With r2SCAN, we obtain for tin molybdenum fluoride (SnMo2F8) (P-1, triclinic) a bulk modulus of 16 GPa.

Calculations on barium lead titanium oxide (Ba2PbTiO6) (Cm, monoclinic) with r2SCAN yield a computed Eg (direct) of 1.55 eV.

Calculations on EuBO3 (P21/c) with HSE06 yield a computed Eg (direct) of 3.22 eV.

Calculations on V2W2AlC3 (P63/mmc) with r2SCAN yield a ρ of 9.96 g/cm³, an energy above the lowest-energy combination of other phases of 118 meV per atom, a cohesive energy per atom of 6.74 eV per atom and a total DOS at the Fermi energy of 0.62 per eV per atom.

Calculations on Ge2P6Sn5Zn3 (I-43m, cubic) with HSE06 yield a computed Eg (direct) of 1.15 eV.

With r2SCAN+rVV10, we obtain for iron tungsten sulfide (FeW17S36) (Amm2, orthorhombic) a formation energy per atom of -0.9 eV per atom.

With r2SCAN+D4, we obtain for platinum gold titanium telluride (PtAuTiTe6) (P312, trigonal) a computed band gap of 0.0 eV.

Calculations on the Li-Ca compound Li8Ca (I4/mmm, tetragonal) with r2SCAN yield a computed band gap of 0.0 eV.

With r2SCAN, we obtain for cuspidine-type Al2Gd4O9 (remark: the magnetic order is undecided) a largest site-resolved magnetic moment of 6.86 μB, a net magnetization of 0.00 T and a ferromagnetic stabilization energy relative to the lowest competing magnetic order of -3 meV per magnetic atom.

With HSE06, we obtain for tin sesquioxide (R3m, rhombohedral) a net magnetic moment μ of 0.0 μ_B/atom.

With RPBE, we obtain for the (001) surface plane of rhodium palladium zinc telluride (Rh7PdZn6Te) (Pmm2, orthorhombic) an E_ads(H) from RPBE of -0.48 eV.

In the lab, WSb2O6 (tungstibite, P21212) shows a density of 6.9 g/cm³ (single crystal). Calculations on WSb2O6 (P42/mnm) with r2SCAN yield a ρ of 6.44 g/cm³, an energy above the lowest-energy combination of other phases of 165 meV per atom and a cohesive energy per atom of 5.01 eV per atom.

With r2SCAN, we obtain for Ta2MoSi (P42/nbc) a formation energy per atom of -0.4 eV per atom.

With HSE06, we obtain for indium vanadium chloride (In2V3Cl8) (C2/m, monoclinic) a computed band gap of 3.1 eV.

Calculations on LaBiSbI3 (P3) with r2SCAN+rVV10 yield a bulk modulus of 10 GPa.

Calculations on thorium nitride chloride (R-3m, rhombohedral) with r2SCAN+rVV10 yield a ρ of 7.08 g/cm³ and a cohesive energy per atom of 6.59 eV per atom.

Experiment gives P4O6 (P21/m) a density of 2.14 g/cm³ and a cohesive energy of 4393.7 kJ/mol (298 K). With r2SCAN, we obtain for tetraphosphorus hexaoxide (Cmcm, orthorhombic) a ρ of 2.03 g/cm³, an energy above the lowest-energy combination of other phases of 182 meV per atom and a cohesive energy per atom of 4.66 eV per atom.

Calculations on GaHf5La3S10Se3 (C2/m, monoclinic) with r2SCAN yield a net magnetic moment μ of 0.0 μ_B/atom.

Calculations on ZnIn2GeN4 (I-42m) with r2SCAN yield a net magnetic moment μ of 0.0 μ_B/atom.

With r2SCAN, we obtain for the (001) surface plane of cesium palladium selenide (Cs2Pd3Se4) (Fmmm, orthorhombic) a valence band maximum below the vacuum level of 3.5 eV.

Calculations on rubidium gallium antimonide (Rb2GaSb2) (Pnma, orthorhombic) with HSE06 yield a computed band gap of 1.5 eV.

With r2SCAN, we obtain for yttrium(III) sulfate(01-12) surface (R-3c, rhombohedral) a valence band maximum below the vacuum level of 8.1 eV.

Calculations on scandium aluminate (R-3, rhombohedral) with DD-RSH-CAM yield a computed Eg^dir − Eg (DD-RSH-CAM) of 0.12 eV.

With r2SCAN, we obtain for iron cobalt boride (FeCoB8) (Fdd2, orthorhombic) a ρ of 4.67 g/cm³, a cohesive energy per atom of 5.95 eV per atom and a total DOS at the Fermi energy of 0.149 per eV per atom.

With r2SCAN, we obtain for scandium vanadium carbide (Sc3V11C12) (R-3, rhombohedral) a computed band gap of 0.0 eV.

With r2SCAN, we obtain for manganese indium nitride (Mn2InN) (R-3m, rhombohedral) a net magnetic moment μ of 0.0 μ_B/atom.

Calculations on Ga4InO15Sc3TiZn (C2, monoclinic) with r2SCAN yield a high-frequency dielectric constant ε∞ of 4.03, a min ω_opt(Γ) of 33 cm^-1 and a maximum zone-center phonon frequency with LO-TO splitting of 855 cm^-1.

Calculations on Al2LiNaO12Si3Ti (P2_1, monoclinic) with HSE06 yield a computed Eg (direct) of 5.70 eV.

Calculations on the U-Co-Ni compound UCo2Ni3 (R3m, rhombohedral) with r2SCAN yield a net magnetic moment μ of 0.3 μ_B/atom.

With r2SCAN, we obtain for the Rh-Pt-Sn compound Rh7Pt3Sn2 (P-3m1, trigonal) a computed band gap of 0.0 eV.

As measured, SiC (P63mc) has a hole mass of 1 m_e (4H, 300 K). With r2SCAN+rVV10, we obtain for 4H-silicon carbide (P6_3mc, hexagonal) an interband spacing to the next-higher band at the electron band edge of 0.17 eV, a smallest energy separation to the next band among states near the valence band maximum of 0.00 eV, an effective hole mass mh* along the direction of smallest mass of 1.23 mₑ, a hole effective mass in the heaviest direction of 1.35 mₑ, an absolute VBM offset between spin channels of 0.00 eV and a splitting between the top two valence bands at the VBM of 0.00 eV.

Calculations on O6Te2Zr (P4_12_12, tetragonal) with r2SCAN yield a static k value of 16.